Calculated properties

With SCAN+rVV10, we obtain for Ag3Sc3Te4Se2 (C2/m) an energy of mixing from ScAgTe2 and ScAgSe2 in the P-3m1 structure of 6.228 meV/atom.